Calculated properties

* InAg3Mg5 (P63/mcm, hexagonal): DFT-r2SCAN states at the Fermi level per eV per atom of its element (Ag 4d) 0.023, states at the Fermi level per eV per atom of its element (In 5s) 0.11, states at the Fermi level per eV per atom of its element (In 5p) 0.31
* Ga3InAu4La2 (P-4m2, tetragonal): DFT-r2SCAN states at the Fermi level per eV per atom of its element (Ga 4p) 0.57
* Ir3Ti3Ge2Si (P-62m, hexagonal): DFT-r2SCAN states at the Fermi level per eV per atom of its element (Ti 3d) 1.63, states at the Fermi level per eV per atom of its element (Ir 5d) 0.56, states at the Fermi level per eV per atom of its element (Ge 4s) 0.016, states at the Fermi level per eV per atom of its element (Ge 4p) 0.11, states at the Fermi level per eV per atom of its element (Si 3p) 0.28
* Pt9TaMg2 (P4/mmm, tetragonal): DFT-r2SCAN states at the Fermi level per eV per atom of its element (Ta 5d) 0.41, states at the Fermi level per eV per atom of its element (Pt 5d) 0.79
* Sr2MgCu6Zn (C2/m): DFT-r2SCAN states at the Fermi level per eV per atom of its element (Sr 4d) 0.67, states at the Fermi level per eV per atom of its element (Cu 3d) 0.089, states at the Fermi level per eV per atom of its element (Zn 3d) 0.012
* Zn3Pd2Ni (P-3m1, trigonal): DFT-r2SCAN states at the Fermi level per eV per atom of its element (Ni 3d) 0.89, states at the Fermi level per eV per atom of its element (Pd 4d) 0.29, states at the Fermi level per eV per atom of its element (Zn 3d) 0.008
* LaYSc2 (Cmmm): DFT-r2SCAN states at the Fermi level per eV per atom of its element (La 5d) 0.80, states at the Fermi level per eV per atom of its element (La 4f) 0.18, states at the Fermi level per eV per atom of its element (Y 4d) 1.07, states at the Fermi level per eV per atom of its element (Sc 3d) 1.25
* Y3As2P (Fddd, orthorhombic): DFT-r2SCAN states at the Fermi level per eV per atom of its element (Y 4d) 0.075, states at the Fermi level per eV per atom of its element (As 4s) 0.00, states at the Fermi level per eV per atom of its element (As 4p) 0.068, states at the Fermi level per eV per atom of its element (P 3p) 0.056
* PbTh (I41/amd, tetragonal): DFT-r2SCAN states at the Fermi level per eV per atom of its element (Th 6d) 0.95, states at the Fermi level per eV per atom of its element (Th 5f) 0.40, states at the Fermi level per eV per atom of its element (Pb 6s) 0.024, states at the Fermi level per eV per atom of its element (Pb 6p) 0.24
* Al8Co4Mg (I4/mmm, tetragonal): DFT-r2SCAN states at the Fermi level per eV per atom of its element (Co 3d) 0.76, states at the Fermi level per eV per atom of its element (Al 3p) 0.24
* Ni9V2Sc (P4/mmm, tetragonal): DFT-r2SCAN states at the Fermi level per eV per atom of its element (Sc 3d) 0.12, states at the Fermi level per eV per atom of its element (V 3d) 2.31, states at the Fermi level per eV per atom of its element (Ni 3d) 0.42
* Sc4Cu2Ga5 (P2/m): DFT-r2SCAN states at the Fermi level per eV per atom of its element (Sc 3d) 1.03, states at the Fermi level per eV per atom of its element (Cu 3d) 0.11, states at the Fermi level per eV per atom of its element (Ga 4s) 0.033, states at the Fermi level per eV per atom of its element (Ga 4p) 0.36
* Rh2PtSn4 (R-3m): DFT-r2SCAN states at the Fermi level per eV per atom of its element (Rh 4d) 0.43, states at the Fermi level per eV per atom of its element (Pt 5d) 0.21, states at the Fermi level per eV per atom of its element (Sn 5s) 0.060, states at the Fermi level per eV per atom of its element (Sn 5p) 0.26
* GaLaN (R-3m, rhombohedral): DFT-r2SCAN states at the Fermi level per eV per atom of its element (La 5d) 0.013, states at the Fermi level per eV per atom of its element (La 4f) 0.014, states at the Fermi level per eV per atom of its element (Ga 4s) 0.003, states at the Fermi level per eV per atom of its element (Ga 4p) 0.051, states at the Fermi level per eV per atom of its element (N 2p) 0.006
* Ti4MnCo5 (P4/mmm): DFT-r2SCAN states at the Fermi level per eV per atom of its element (Ti 3d) 0.60, states at the Fermi level per eV per atom of its element (Mn 3d) 0.17, states at the Fermi level per eV per atom of its element (Co 3d) 0.16
* Ir2Ga (C2/m): DFT-r2SCAN states at the Fermi level per eV per atom of its element (Ir 5d) 0.70, states at the Fermi level per eV per atom of its element (Ga 4s) 0.056, states at the Fermi level per eV per atom of its element (Ga 4p) 0.11
* Sc6Ga2Sn (Immm): DFT-r2SCAN states at the Fermi level per eV per atom of its element (Sc 3d) 1.07, states at the Fermi level per eV per atom of its element (Ga 4s) 0.008, states at the Fermi level per eV per atom of its element (Ga 4p) 0.19, states at the Fermi level per eV per atom of its element (Sn 5s) 0.006, states at the Fermi level per eV per atom of its element (Sn 5p) 0.086
* Sn8IrLa4 (Pmm2, orthorhombic): DFT-r2SCAN states at the Fermi level per eV per atom of its element (La 5d) 0.57, states at the Fermi level per eV per atom of its element (La 4f) 0.079, states at the Fermi level per eV per atom of its element (Ir 5d) 0.62, states at the Fermi level per eV per atom of its element (Sn 5s) 0.029, states at the Fermi level per eV per atom of its element (Sn 5p) 0.37
* BaSbAs (Amm2, orthorhombic): r2SCAN+rVV10 states at the Fermi level per eV per atom of its element (Ba 5d) 0.21, states at the Fermi level per eV per atom of its element (Sb 5s) 0.006, states at the Fermi level per eV per atom of its element (Sb 5p) 0.31, states at the Fermi level per eV per atom of its element (As 4s) 0.028, states at the Fermi level per eV per atom of its element (As 4p) 0.26
* Sc8Se3S4 (C2/m, monoclinic): DFT-r2SCAN states at the Fermi level per eV per atom of its element (Sc 3d) 0.75, states at the Fermi level per eV per atom of its element (Se 4p) 0.051, states at the Fermi level per eV per atom of its element (S 3p) 0.039
* In4Pd5Zr (P4/mmm, tetragonal): DFT-r2SCAN states at the Fermi level per eV per atom of its element (Zr 4d) 0.82, states at the Fermi level per eV per atom of its element (Pd 4d) 0.21, states at the Fermi level per eV per atom of its element (In 5s) 0.090, states at the Fermi level per eV per atom of its element (In 5p) 0.33
* GdZrAu2Ga2 (P-6m2): DFT-r2SCAN states at the Fermi level per eV per atom of its element (Gd 5d) 0.85, states at the Fermi level per eV per atom of its element (Gd 4f) 0.020, states at the Fermi level per eV per atom of its element (Zr 4d) 0.87, states at the Fermi level per eV per atom of its element (Au 5d) 0.077, states at the Fermi level per eV per atom of its element (Ga 4s) 0.014, states at the Fermi level per eV per atom of its element (Ga 4p) 0.17
* Al2Li3 (R-3m, rhombohedral): DFT-r2SCAN states at the Fermi level per eV per atom of its element (Al 3p) 0.36
* As (P-3m1, trigonal): r2SCAN+rVV10 states at the Fermi level per eV per atom of its element (As 4s) 0.014, states at the Fermi level per eV per atom of its element (As 4p) 0.088